Simulation summary

Formula, Symmetry, System, Functional, Remark, Defect formation energy [eV]
tetragonal Co5Ni4, I4/mmm, "neutral cobalt vacancy defect (VCo) (next to 8 Co and 4 Ni), supercell of 27 atoms, under cobalt-rich conditions", N12, doubtful: it includes the strain energy of another functional's geometry, 1.90